Crystal & Symmetry & System & Method & Remark & CBM effective mass [m_e] \\
\hline
Mg$_{4}$TiSiO$_{8}$ & F$\bar{4}$3m & - & PBEsol & doubtful & 3.59 \\
In$_{4}$ClBr$_{3}$ & Cmmm & - & PBE & doubtful & 0.17 \\
YAl$_{2}$N$_{3}$ & C2/c & - & mBJ & - & 0.51 \\
Ba$_{2}$ZrTiO$_{6}$ & Fm$\bar{3}$m & at p = 10 GPa & PBE & - & 0.60 \\
Si$_{3}$GeO$_{8}$ & Pmmm & - & GLLB-SC & - & 0.48 \\
SnPbZr$_{2}$O$_{6}$ & Pmm2 & - & r2SCAN+rVV10 & - & 0.35 \\
β-GaAlO$_{3}$ & - & -2% (001) biaxial strain & AM05 & - & 0.32 \\
Pb$_{6}$S$_{5}$Se & P$\bar{6}$m2 & - & PBEsol & - & 0.27 \\